Within r²SCAN, TiRu₂PtAl₂ (Cmmm) is found to have a formation energy of -1.0 eV/atom.
MoPt2-type VPt2 (Immm) (-2.25% biaxial strain in the (010) plane) was studied in PET-OMAD-S (machine-learned potential), where its lowest zone-center optical phonon frequency (negative if imaginary) equals 110.7 cm⁻¹.
HfCuGeSi (P4/nmm) was studied in PBEsol, where its volume equals 15 Å3/atom.
Within rMS-RPBEl, YHfCu (P4/nmm) is found to have a calculated band gap of 0.0 eV.
TiNbC (R3m) was studied in r²SCAN, where its formation energy equals -0.7 eV/atom.
Within HSE06, HfRuCoSi (F4̄3m) is found to have a formation energy of -0.7 eV/atom.
Within PBEsol, cubic strontium fluoride (Fm3̄m) (initial structure: Pnma) is found to have a formation energy of -4.0 eV/atom. In the lab, SrF2 (Fm-3m) shows a formation enthalpy of -289 kcal/mol (298 K).
Within r²SCAN, Zn3CoN (P4/mmm) (+2% uniaxial strain along [001], other dimensions held) (remark: without LO-TO splitting) is found to have an ω_max(Γ) of 650 cm⁻¹.
Mo₆PtAg (Pm3̄) was studied in SCAN+rVV10, where its volume equals 15 Å3/atom.
rock-salt titanium nitride (+1.5% biaxial strain parallel to (001), zero out-of-plane strain) was studied in r²SCAN+D3(BJ), where its resistivity–mean free path product in the basal plane equals 6.155 10⁻¹⁶ Ω m², its out-of-plane (c-axis) ρλ product equals 6.007 10⁻¹⁶ Ω m², its strain-induced change in total energy equals 9.943 meV atom⁻¹ and its mean in-plane stress (negative in compression) equals 10.73 GPa.
Within PET-OMat-S (machine-learned potential), Ba₂MgS₂Br₂ (I4/mmm) (+2% biaxial strain parallel to (100), zero out-of-plane strain) is found to have a strain-induced change in total energy of 5.629 meV atom⁻¹ and a mean in-plane stress (negative in compression) of 1.419 GPa.
In2Ga2AsSbP2 (Pm) (at 1 GPa) was studied in HISS, where its volume equals 25 Å3/atom.